With LDA + Kubo-Greenwood on PBEsol geometries, we obtain for randomly placed Cu atoms on Al sites in RhAl in Pm-3m (2.8 per 100 lattice sites, or 6% of the Al sites, atoms at rest, averaged over directions) (remark: not checked against measurements; the extrapolation to zero broadening is over 20% unsure) a residual resistivity of 14.3 μΩ cm and a residual resistivity per defect concentration of 5.1 μΩ cm per % of sites.
Calculations on randomly placed N vacancies in HfN in Fm-3m (12.0 per 100 lattice sites, or 24% of the N sites, atoms at rest, averaged over directions) with LDA + Kubo-Greenwood on PBEsol geometries (remark: not checked against measurements) yield a residual resistivity of 132 μΩ cm and a residual resistivity per defect concentration of 11 μΩ cm per % of sites.